DFT results

crystal & space group & case & functional & computed band gap E$_g$ [eV] \\
\hline
Ba2SO & C2/m & P2/m order with 25% unlike pairs & r2SCAN & 2.5 \\
Hg$_4$CdZnS$_2$Se$_4$ & Cm & - & vdW-DF2 & 0.0 \\